Ag4K2Te2Se (C2/m) by r²SCAN+rVV10 => calculated density 5.80 g/cc, formation energy with respect to competing phases 1 meV per atom, E_coh 3.03 eV per atom
Y3Cu5 (Cmcm) by r²SCAN => calculated density 6.47 g/cc, formation energy with respect to competing phases 6 meV per atom, E_coh 4.22 eV per atom, N(E_F) 0.62 per eV per atom
AlGaCo4U4 (P2/m) by r²SCAN => calculated density 13.66 g/cc, formation energy with respect to competing phases -4 meV per atom, E_coh 4.99 eV per atom, N(E_F) 0.77 per eV per atom
BiBaCs (F-43m) by r²SCAN+rVV10 => calculated density 4.92 g/cc, formation energy with respect to competing phases 164 meV per atom, E_coh 2.62 eV per atom
TaC2O6 (P1) by r²SCAN+rVV10 => calculated density 4.35 g/cc, formation energy with respect to competing phases 69 meV per atom, E_coh 6.50 eV per atom
RbSr2AsI2 (R-3m) by r²SCAN => calculated density 4.09 g/cc, formation energy with respect to competing phases 26 meV per atom, E_coh 3.31 eV per atom
Be2SiON2 (Cmc21) by r²SCAN => calculated density 3.17 g/cc, formation energy with respect to competing phases 28 meV per atom, E_coh 6.01 eV per atom
V2Hf3Mg4N9 (C2/m) by r²SCAN => calculated density 7.57 g/cc, formation energy with respect to competing phases 68 meV per atom, E_coh 5.83 eV per atom, N(E_F) 0.05 per eV per atom
ZnSeF6 (P-1) by r²SCAN+rVV10 => calculated density 3.68 g/cc, formation energy with respect to competing phases 47 meV per atom, E_coh 3.29 eV per atom
Be4MgCaP4 (P-3m1) by r²SCAN => calculated density 2.46 g/cc, formation energy with respect to competing phases 3 meV per atom, E_coh 3.97 eV per atom
CrSiTeO7 (P1) by r²SCAN+rVV10 => calculated density 4.33 g/cc, formation energy with respect to competing phases 57 meV per atom, E_coh 5.05 eV per atom
MoCrO4 (I41md) by r²SCAN+U => calculated density 5.53 g/cc
TaMnBaN3 (Pna21) by r²SCAN => calculated density 7.11 g/cc, formation energy with respect to competing phases -6 meV per atom, E_coh 5.72 eV per atom
Mn2VI6 (Pnnm) by r²SCAN+U+rVV10 => calculated density 5.18 g/cc, formation energy with respect to competing phases 68 meV per atom
Al2O4 (P-1) by r²SCAN => calculated density 3.73 g/cc, E_coh 5.59 eV per atom
WVO4 (I41md) by r²SCAN+U => calculated density 7.57 g/cc, N(E_F) 0.069 per eV per atom
AlNi4GeO8 (R3m) by r²SCAN+U => calculated density 5.61 g/cc, formation energy with respect to competing phases 60 meV per atom
FeBSe3 (C2/m) by r²SCAN+rVV10 => calculated density 5.54 g/cc, formation energy with respect to competing phases 144 meV per atom, E_coh 4.02 eV per atom, N(E_F) 0.26 per eV per atom
Rh3Co2Fe11 (Pm-3m) by r²SCAN => calculated density 8.82 g/cc, formation energy with respect to competing phases 23 meV per atom, E_coh 4.98 eV per atom, N(E_F) 0.41 per eV per atom
CuRhRaH6 (R3m) by r²SCAN => calculated density 6.26 g/cc, formation energy with respect to competing phases 55 meV per atom, E_coh 3.06 eV per atom
CdBiTe (R-3m) by optB86b-vdW => calculated density 7.22 g/cc, formation energy with respect to competing phases 92 meV per atom, N(E_F) 0.05 per eV per atom
AgFe2OF5 (Pmma) by r²SCAN+U => calculated density 4.78 g/cc, formation energy with respect to competing phases 27 meV per atom
Cd4Cu13Sb4S20 (P3), no spin by r²SCAN+rVV10 => calculated density 4.88 g/cc, E_coh 3.59 eV per atom, N(E_F) 0.498 per eV per atom
Rh4Fe3MnO12 (P-6m2) by r²SCAN+U => calculated density 6.39 g/cc, formation energy with respect to competing phases 53 meV per atom